Calculations on HfO2:Pb (6.25 cat%) in the monoclinic P21/c phase with compensating V_O on 3.12% of sites (stress-free, one quasi-random Hf30Pb2O62 cell) with LDA (remark: not checked against measurements) yield a computed band gap E_g (counting any defect levels) of 2.96 eV. Calculations on the reaction TiCpCl3* + Al* → TiCpCl2* + AlCl* on Al-terminated γ-TiAl(110) with rev-vdW-DF2 (remark: this method puts whole depositions too far uphill) yield a ΔE of reaction with adsorbates at infinite separation of -1.70 eV.